Calculated properties

When TaNaI6 (C2/m, #12) is calculated with rev-vdW-DF2, the heat of formation is -0.93 eV/atom.